Mo3Te (space group Fm-3m) was studied in PET-OMat-S (machine-learned potential) (remark: without LO-TO splitting), where its highest phonon wavenumber at q = 0 (without LO–TO splitting) equals 182 cm-1.